Computed values

With MVS, we obtain for the tetragonal vanadium nitride (1 1 0) surface in I4$_1$md, No. 109 (7.5 Å slab) an electron affinity of 2.94 eV.
Calculations on Sn$_{\mathrm{Si}}$ (site 2 of 2) in monoclinic Mg$_3$Y$_2$Si$_3$N$_8$ in Pm, No. 6 (substituted fraction x = 1/6) with DFT-r2SCAN yield a lattice constant a of 4.936 Å, a lattice constant b of 6.580 Å, a lattice constant c of 6.181 Å, a mean distance from the doped site to its 4 nearest neighbours of 2.037 Å and a change in volume per atom of 3.713 %.
Calculations on the tetragonal InGa$_3$N$_4$ (1 0 0) surface in I$\bar{4}$2m, No. 121 (9.3 Å slab) with DFT-PBEsol yield a surface energy of 2.14 J/m².
Calculations on Cd$_{\mathrm{Zr}}$ in tetragonal Co$_2$ZrSi$_2$ in I4/mmm, No. 139 (substituted fraction x = 1/5) with DFT-PBEsol yield a substitution energy of 3.63 eV.
Calculations on the monoclinic barium bismuth oxyborate (1 1 0) surface in C2/m, No. 12 (9.5 Å slab) with HSE03 yield an ionization energy of 5.94 eV.
Calculations on Hf3CSb in Cmcm with MACE-MPA-0 (machine-learned potential) (remark: without LO-TO splitting) yield a highest zone-center phonon of 465 cm⁻¹.
Calculations on Pt2Co5Al7 in P2/m with SevenNet-l3i5 (machine-learned potential) yield a shear modulus (Hill average) of 54.74 GPa, a Young's modulus (Hill average) of 150.1 GPa, a highest zone-centre vibration of the computed cell of 391.1 cm⁻¹, a Poisson's ratio (Hill average) of 0.370, a longitudinal speed of sound in a polycrystal of 5.657 km/s and a transverse speed of sound in a polycrystal of 2.566 km/s.
With r2SCAN+rVV10, we obtain for a neutral Se vacancy (site 5 of 5) in a sheet of TiSn4Se10 (30-atom cell) a work function of 5.18 eV.
With DFT-r2SCAN, we obtain for rhombohedral lanthanum yttrium oxide in R$\bar{3}$, No. 148 a formation energy of -3.73 eV per atom.
With DFT-r2SCAN, we obtain for As$_{\mathrm{Ge}}$ (site 1 of 2) in hexagonal dinickel germanide in P$\bar{6}$2m, No. 189 (substituted fraction x = 1/9) a density of states within about 0.4 eV of the Fermi level of 0.350 states/eV per atom.
Calculations on trigonal Sn$_3$PtTe$_8$ in P$\bar{3}$m1, No. 164 with MACE-MPA-0 (machine-learned potential) yield a shear modulus (Hill average) of 7.79 GPa, a Young's modulus (Hill average) of 21.99 GPa, an elastic constant C11 of 66.55 GPa, an elastic constant C12 of 33.05 GPa, an elastic constant C13 of 35.12 GPa and an elastic constant C33 of 41.23 GPa.
Experimentally, SrHfO3 (cubic perovskite, Pm-3m) has a band gap of 6.1 eV. Calculations on SrHfO3 in P4/mbm with TASK yield a calculated band gap of 5.17 eV.
With mBEEF, we obtain for the (0001) surface of UPt3 in P63/mmc (5.0 Å film) a magnetic moment of 0.39 μB per atom.
With DFT-r2SCAN, we obtain for tetragonal Pd$_7$InGe$_2$ in I4/mmm, No. 139 a formation energy of -0.51 eV per atom.
With DFT-HSE06, we obtain for the tetragonal ScZr$_2$Zn$_3$ (1 1 0) surface in P4/mmm, No. 123 (9.3 Å slab) a work function of 4.06 eV.
With SevenNet-l3i5 (machine-learned potential), we obtain for V$_{\mathrm{Ir}}^{0}$ in cubic YIrZn$_4$ in F$\bar{4}$3m, No. 216 (24 atoms per supercell, pure elements as reference) a formation energy of 1.44 eV.